At the PET-MAD-S 1.6 (machine-learned potential) level, Mo2Ta2W3 (R-3m, no. 166) (-2% (0001) biaxial strain) shows an energy difference ΔE with respect to the unstrained lattice of 14.18 meV atom⁻¹ and an average of the two in-plane principal stresses (tension taken as positive) of -7.019 GPa.
At the SOGGA level, AlB3Ga2N6 (P-62m, no. 189) shows an average high-frequency dielectric constant of 4.353 and a zero-frequency electronic refractive index (directional average) of 2.086.
According to PBEsol, Ge2NbO6 (P-31m, no. 162) (remark: doubtful: a missing or small moment may come from starting with too little spin, or none) has a bulk modulus K of 234 GPa.
According to vdW-DF2, chalcopyrite magnesium germanium diarsenide (at 0.5 GPa) (remark: doubtful: the gap is so narrow that the bands may be crossed or inverted) has a theoretical E_gap of 0.10 eV.
At the MACE-MPA-0 (machine-learned potential) level, N4Ta2TiV (P3m1, no. 156) shows a min. optical phonon freq. at Γ (imag. as negative) of 85.73 cm^-1.
According to PBEsol, Bi2CoFeO8 (Cmmm, no. 65) (+1.5% (100) biaxial strain) has a theoretical E_gap of 0.00 eV.
At the HSE06 level, Cu3Au-type Pd3Sn (+3% (111) biaxial strain) shows a theoretical E_gap of 0.00 eV.
At the PBEsol level, Na2AlGaS4 (C2) (remark: doubtful) shows a directional harmonic mean hole mass ⟨1/m_h*⟩⁻¹ of 0.829 m0.
According to SCAN, Li2Na2O2S2Ti (C2/m, no. 12) (remark: doubtful: it includes the strain energy of another functional's geometry) has a ΔE_f of -1.87 eV per atom.
At the r2SCAN+D3(BJ) level, S3V (P-1, no. 2) (+4.5% shear, axes [100] and [010]) shows a maximum site-projected spin moment of 1.136 μB, an energy difference ΔE with respect to the unstrained lattice of 3.635 meV atom⁻¹ and a shear stress component of 1.470 GPa.
At the r2SCAN+D3(BJ) level, Cl3F3GeSi (C2/m, no. 12) (at 4 GPa) shows an electron band mass of 0.74 m0.
According to PET-OMat-S (machine-learned potential), Ga6PAs5 (Cm) (-2% biaxial strain in the (010) plane) has a cell volume per atom of 22.6 A^3/atom.
According to PBEsol+DMFT, C2CdFeO6 (R-3, no. 148) has a largest lasting magnetic moment of any d shell in the paramagnetic regime of 3.860 μB and a largest instantaneous d-shell magnetic moment of 3.878 μB.
At the WC level, ZnZr5 (P4/mmm, no. 123) shows a theoretical E_gap of 0.00 eV.
According to LDA, ordered PbTe0.5Se0.5 (P4/mmm, no. 123) has a cell volume per atom of 26.8 A^3/atom.
At the optPBE-vdW level, Ag4Au (Immm, no. 71) shows an electronic density of states near the Fermi level (within about 0.2 eV) of 0.264 states/eV per atom.